Computed values

Calculations on YPb2NbO6 (P4/mmm) (on the lattice of ScPb2NbO6) with GGA-PBEsol yield an electron effective mass m* of 0.44 m_e. When unstrained SiC (α, wurtzite, P63mc) is measured, the electron mass is 0.6 m_e. Calculations on 21R-SiC (+2% biaxial strain in the (0001) plane, other dimensions held) with GGA-PBEsol yield an electron effective mass m* of 0.42 m_e.